Calculated properties

chalcopyrite LiInSe2 by r²SCAN+rVV10 -> elongation of the equilibrium shape 1.14, flatness of the equilibrium shape 1, share of the equilibrium shape on its main form of face 43 %, mean surface energy of the equilibrium shape 0.58 J/m², formation energy of a 5 nm particle -0.906 eV per atom, sphericity of the equilibrium shape 0.928
TaSe in R-3m by r²SCAN+rVV10 -> elongation of the equilibrium shape 1, flatness of the equilibrium shape 4.13, share of the equilibrium shape on its main form of face 69 %, mean surface energy of the equilibrium shape 0.43 J/m², formation energy of a 5 nm particle -0.587 eV per atom, sphericity of the equilibrium shape 0.67
TaGa in Cmcm by r²SCAN+rVV10 -> elongation of the equilibrium shape 1, flatness of the equilibrium shape 1.05, share of the equilibrium shape on its main form of face 56 %, mean surface energy of the equilibrium shape 2.091 J/m², formation energy of a 5 nm particle -0.012 eV per atom, sphericity of the equilibrium shape 0.91
Ti8Sn4ON3 in P-3m1 by r2SCAN meta-GGA -> elongation of the equilibrium shape 1.17, flatness of the equilibrium shape 1, share of the equilibrium shape on its main form of face 41.6 %, mean surface energy of the equilibrium shape 1.23 J/m², formation energy of a 5 nm particle -1.074 eV per atom, sphericity of the equilibrium shape 0.93
MgZn3Sb3 in R-3 by r²SCAN+rVV10 -> elongation of the equilibrium shape 1, flatness of the equilibrium shape 1.19, share of the equilibrium shape on its main form of face 36 %, mean surface energy of the equilibrium shape 0.574 J/m², formation energy of a 5 nm particle 0.000 eV per atom, sphericity of the equilibrium shape 0.94
chalcopyrite AgGaSe2 by r²SCAN+rVV10 -> elongation of the equilibrium shape 1.15, flatness of the equilibrium shape 1, share of the equilibrium shape on its main form of face 38 %, mean surface energy of the equilibrium shape 0.49 J/m², formation energy of a 5 nm particle -0.418 eV per atom, sphericity of the equilibrium shape 0.928
Hf3GeN in Cmcm by r2SCAN meta-GGA -> elongation of the equilibrium shape 1.23, flatness of the equilibrium shape 1.03, share of the equilibrium shape on its main form of face 52.7 %, mean surface energy of the equilibrium shape 1.90 J/m², formation energy of a 5 nm particle -0.963 eV per atom, sphericity of the equilibrium shape 0.91
Th5GeSb4 in I4/m by r²SCAN+rVV10 -> elongation of the equilibrium shape 1, flatness of the equilibrium shape 1.025, share of the equilibrium shape on its main form of face 60 %, mean surface energy of the equilibrium shape 0.91 J/m², formation energy of a 5 nm particle -0.804 eV per atom, sphericity of the equilibrium shape 0.82
TiCr3Ge2C2 in P3m1 by r2SCAN meta-GGA -> elongation of the equilibrium shape 1.19, flatness of the equilibrium shape 1, share of the equilibrium shape on its main form of face 34 %, mean surface energy of the equilibrium shape 1.85 J/m², formation energy of a 5 nm particle -0.073 eV per atom, sphericity of the equilibrium shape 0.93
NdGaGe2O7 in P2_1/c by r²SCAN+rVV10 -> elongation of the equilibrium shape 1.172, flatness of the equilibrium shape 1.2, share of the equilibrium shape on its main form of face 22 %, mean surface energy of the equilibrium shape 1.30 J/m², formation energy of a 5 nm particle -2.293 eV per atom, sphericity of the equilibrium shape 0.92
Sc4As3 in I-43d by r2SCAN meta-GGA -> elongation of the equilibrium shape 1, flatness of the equilibrium shape 1, mean surface energy of the equilibrium shape 1.14 J/m², formation energy of a 5 nm particle -1.183 eV per atom, sphericity of the equilibrium shape 0.98, share of the equilibrium shape on {100} 9.4 %
LaMn4Si2 in Cmmm by r2SCAN meta-GGA -> elongation of the equilibrium shape 1, flatness of the equilibrium shape 1.084, mean surface energy of the equilibrium shape 1.39 J/m², formation energy of a 5 nm particle -0.216 eV per atom, sphericity of the equilibrium shape 0.96
CeCr2B6 in Immm by r2SCAN meta-GGA -> elongation of the equilibrium shape 1.17, flatness of the equilibrium shape 1.112, share of the equilibrium shape on its main form of face 44 %, mean surface energy of the equilibrium shape 2.66 J/m², formation energy of a 5 nm particle -0.388 eV per atom, sphericity of the equilibrium shape 0.94
CsNa6Au2 in P4/mmm by r²SCAN+rVV10 -> elongation of the equilibrium shape 1, flatness of the equilibrium shape 1.109, share of the equilibrium shape on its main form of face 35 %, mean surface energy of the equilibrium shape 0.32 J/m², formation energy of a 5 nm particle -0.039 eV per atom, sphericity of the equilibrium shape 0.96
As2Se in P-3m1 by r²SCAN+D4 -> elongation of the equilibrium shape 1, share of the equilibrium shape on its main form of face 57 %, sphericity of the equilibrium shape 0.77
Cu2SBr in I-42d by r2SCAN meta-GGA -> elongation of the equilibrium shape 1.08, flatness of the equilibrium shape 1, share of the equilibrium shape on its main form of face 30 %, mean surface energy of the equilibrium shape 0.36 J/m², formation energy of a 5 nm particle -0.289 eV per atom, sphericity of the equilibrium shape 0.96